First-principles data

When the (100) surface of Ti₃Au₄Al intermetallic (I4/mmm) (6.6 Å film) is calculated with HISS, the magnetic moment per atom is 0.6 μB/atom.
We ran PBEsol on the (110) surface of YTaN2O (Pmc21) (12.5 Å film) and found that its electron affinity χ is 3.6 eV.
When the (110) surface of TaNb₂Mo₃ intermetallic (P4/mmm) (6.8 Å film) is calculated with HSE06 (remark: doubtful: it includes the strain energy of another functional's geometry), the specific surface energy is 3.0 J/m^2.
We ran optB88-vdW on the (101̄0) surface of FeCo₈Ni₃ intermetallic (P3̄1m) (11.1 Å film) and found that its mean density of states in a window of roughly ±0.2 eV centred on EF is 1.216 states/eV per atom, its electron spin polarization in an energy window around EF is -72.19 % and its highest spin magnetic moment among all atomic sites is 2.543 Bohr magnetons.
When the (110) surface of beta-PbO₂ (7.1 Å film) is calculated with HSE06, the calculated band gap is 1.3 eV. Experiment gives bulk PbO2 (β, P42/mnm) an optical gap of 1.7 eV.
When VZrCN (R3̄m) is calculated with HSE06, the calculated band gap is 0.0 eV.
We ran PBEsol on YbPtGe (Pnma) and found that its formation energy per atom is -1.0 eV per atom.
We ran HSE06 on the (110) surface of CoNi2Cu2Al5 (P4mm) (4.1 Å film) (remark: doubtful: it includes the strain energy of another functional's geometry) and found that its specific surface energy is 1.4 J/m^2.
We ran LDA on TiSn₃SAsSe₆ (Cm) (far pair) and found that its mean density of states in a window of roughly ±0.4 eV centred on EF is 0.363 states/eV per atom.
We ran PBEsol+SOC on the (010) surface of CrAl intermetallic (Pnma) (4.1 Å film) and found that its specific surface energy is 2.1 J/m^2.
We ran r2SCAN on neutral vanadium on the aluminum site (14-fold site) in V₂Al₃ intermetallic (C2/m) (30-atom cell) and found that its mean density of states in a window of roughly ±0.4 eV centred on EF is 0.544 states/eV per atom.
We ran PBEsol on the (110) surface of V₄MnAl intermetallic (P4/mmm) (8.4 Å film) and found that its specific surface energy is 2.5 J/m^2.
When Ag₁₂SnSb₃ (silver tin antimonide) (Fmm2) is calculated with r2SCAN, the formation energy per atom is 0.0 eV per atom.
We ran HSE06 on the (111) surface of Ti₆In₂N (titanium indium nitride) (Fm3̄m) (14.3 Å film) (remark: doubtful: it includes the strain energy of another functional's geometry) and found that its specific surface energy is 1.8 J/m^2.
When the (100) surface of CaTl2Br4 (C2/m) (18.3 Å film) is calculated with r2SCAN+SOC, the electron affinity χ is 2.9 eV.
We ran r2SCAN+rVV10 on CoNiSi (cobalt nickel silicide) (Pnma) and found that its mean density of states in a window of roughly ±0.4 eV centred on EF is 0.759 states/eV per atom.
When CdZn₄SSe₄ (I4̄m2) is calculated with r2SCAN+SOC, the average electron effective mass is 0.13 mₑ.
When the (001) surface of MoSi₂O₆ (C2/c) (7.3 Å film) is calculated with vdW-DF-cx, the electron affinity χ is 5.8 eV.
When ordered W₀.₂₅Mo₀.₇₅ (Pm3̄n) is calculated with HSE06, the mean density of states in a window of roughly ±0.4 eV centred on EF is 0.404 states/eV per atom.
When a bismuth substitutional on zirconium in MgZr₃N (magnesium zirconium nitride) (Pm3̄m) (1 in 24) is calculated with HSE06, the mean density of states in a window of roughly ±0.4 eV centred on EF is 0.457 states/eV per atom.
When the (112̄0) surface of rhombohedral BaBiO₃ (12.4 Å film) is calculated with r2SCAN, the electron affinity χ is 4.2 eV.
We ran SOGGA on TiCo₈ intermetallic (I4/mmm) (remark: doubtful) and found that its mean density of states in a window of roughly ±0.4 eV centred on EF is 1.145 states/eV per atom, its electron spin polarization in an energy window around EF is -60.95 % and its highest spin magnetic moment among all atomic sites is 1.474 Bohr magnetons.
When a sulfur substitutional on antimony in Y₃Cu₃Sb₄ (yttrium copper antimonide) (I4̄3d) (1 in 16) is calculated with HSE06, the calculated widest gap in the density of states around EF is 0.636 eV and the calculated energy gap between occupied and unoccupied states is 0.000 eV.
We ran LDA on a neutral Hf interstitial in HfVBr6 (P-31m) (24-atom cell, from the pure elements) (remark: doubtful: it includes the strain energy of another functional's geometry) and found that its ΔEf is 1.4 eV.
When TiFeH (Pmma) is calculated with PBEsol, the volume per atom is 9 A^3/atom.
When the (001) surface of PtBiSe (P213) (6.4 Å film) is calculated with HSE06, the calculated minimum direct energy gap is 0.803 eV.
We ran vdW-DF2 on the (101̄0) surface of Sc₄AgCu₂Ga intermetallic (R3̄m) (4.0 Å film) (remark: doubtful: it includes the strain energy of another functional's geometry) and found that its specific surface energy is 1.3 J/m^2.
We ran HSE06 on the (101̄1) surface of In₂Se (indium selenide) (P3̄m1) (8.9 Å film) (remark: doubtful: it includes the strain energy of another functional's geometry) and found that its specific surface energy is 0.3 J/m^2.
When MnFe4Ge3 (Im-3m) is calculated with HSE06, the mean density of states in a window of roughly ±0.4 eV centred on EF is 0.433 states/eV per atom, the electron spin polarization in an energy window around EF is -40.39 % and the highest spin magnetic moment among all atomic sites is 3.577 Bohr magnetons.
We ran vdW-DF-cx on RuPdGaAl intermetallic (F4̄3m) and found that its mean density of states in a window of roughly ±0.4 eV centred on EF is 0.390 states/eV per atom.
When neutral palladium on the scandium site in ScPdP (scandium palladium phosphide) (Pnma) (24-atom cell, from the pure elements) is calculated with optB88-vdW (remark: doubtful: it includes the strain energy of another functional's geometry), the ΔEf is 3.3 eV.
We ran mBEEF on the (101̄0) surface of TaCo intermetallic (P6₃/mmc) (8.6 Å film) and found that its calculated band gap is 0.0 eV.